Calculated properties

molybdenum (Mo) in #229, Ta_Mo + H_i defect complex, supercell of 108 sites, pair distance 3.62 Å, 1 shared host neighbour, H with 4 neighbouring Mo
functional: r2SCAN meta-GGA
shortest H-Mo interatomic distance: 1.83 Å